DFT results

PBE+D3(BJ) gives Mo2S3Se (space group P3m1) (-0.5% strain applied along the [1-100] axis) a volume per atom of 17.8 A^3/atom.

PBE+D3(BJ) predicts that VSn2S3Se3 (space group P3m1) (-3% biaxial strain in the (0001) plane) has a volume per atom of 21.2 A^3/atom.